Computed values

NiCu(001) (space group #129), thickness t = 21.1 Å by GGA-PBE -> theoretical energy band gap 0.00 eV